Computed values

1. Pm31YbN31S [P-1]: HSEsol (remark: 4f moments left out; the magnetic order is undecided) maximum on-site magnetic moment 0.99 μ_B, net magnetization 0.01 T
2. Rb₃MnRh₂Sn₄O₁₄ [#2]: DFT (r2SCAN) (remark: the magnetic order is undecided) maximum on-site magnetic moment 3.31 μ_B
3. VRh₄Zn₃ [#229]: DFT (r2SCAN) (remark: the magnetic order is undecided) maximum on-site magnetic moment 0.73 μ_B, net magnetization 0.06 T, magnitude of the spin polarisation P at the Fermi energy 35 %, magnetic energy difference ΔE = E_other − E_FM (lowest-energy other order) 1 meV per magnetic atom
4. Mn₂As [#166]: DFT (r2SCAN) maximum on-site magnetic moment 4.03 μ_B, net magnetization 0.00 T, magnitude of the spin polarisation P at the Fermi energy 0.00 %, magnetic energy difference ΔE = E_other − E_FM (lowest-energy other order) -234 meV per magnetic atom [observed: Mn2As (Cu2Sb (C38) type, P4/nmm): ordered moment = 3.5 μB (for Mn, 298 K, B site, neutron diffraction)]